| Formula | Symmetry | Case | Method | Remark | ΔE_sub [eV] |
|---|---|---|---|---|---|
| BiSb3S2Te4 | Cm | N substituting for S (next to 3 Bi), 1 in 6 | PBE+D3(BJ) | - | 2.86 |
| IrWO5 | Amm2 | Nb substituting for W (Nb_W), 1 in every 4 substituted | revPBE | doubtful: it includes the strain energy of another functional's geometry | -2.04 |
| YNi2Si2 | I4/mmm | Sb substituting for Si (Sb_Si), 1 in every 10 substituted | DFT (PBEsol) | - | 0.88 |
| ordered Ge1.5Si1.5N4 | Pm | Al substituting for Ge (Al_Ge) (site 2 of 3), 1 in every 6 substituted | PET-OMat-S (machine-learned potential) | - | -1.54 |
| TiMo7N8 | P3m1 | P substituting for N (site 2 of 4), 1 in 16 | r2SCAN meta-GGA | - | 2.01 |
| Li4MgHg2Ge | R3m | Pb substituting for Hg (Pb_Hg) (8-fold site), 1 in every 8 substituted | r2SCAN meta-GGA | doubtful: it includes the strain energy of another functional's geometry | 0.22 |
| Ga13Ge2 | R-3m | N substituting for Ga (N_Ga) (next to 2 Ge), 1 in every 26 substituted | DFT (PBE) | doubtful | 1.41 |
| ordered Hg0.5Zn0.5S0.5Se0.5 | Pmm2 | I substituting for Se (I_Se), 1 in every 8 substituted | r2SCAN meta-GGA | - | 0.95 |